Computed values

Ti6O11(OH)2 (hexatitanic acid) [C2/m], T = 300 K by DFT-r2SCAN → heat-capacity-weighted anharmonic phonon linewidth as a percentage of frequency 2.9
Mn2Fe(PO4)3 [C2/c], T = 300 K by r²SCAN+U → heat-capacity-weighted anharmonic phonon linewidth as a percentage of frequency 4.3
K3VO(CO3)(O2)2 [Cm], at 300 K by DFT-r2SCAN → heat-capacity-weighted anharmonic phonon linewidth as a percentage of frequency 4.8
Er(OH)2Cl [P2_1/m], T = 300 K by r²SCAN+rVV10 → heat-capacity-weighted anharmonic phonon linewidth as a percentage of frequency 1.8
SrAlGeH [P3m1], at 600 K by DFT-r2SCAN → heat-capacity-weighted anharmonic phonon linewidth as a percentage of frequency 3.3
La(H2PO2)3 (lanthanum(III) hypophosphite) [P-1], T = 300 K by DFT-r2SCAN → heat-capacity-weighted anharmonic phonon linewidth as a percentage of frequency 2.8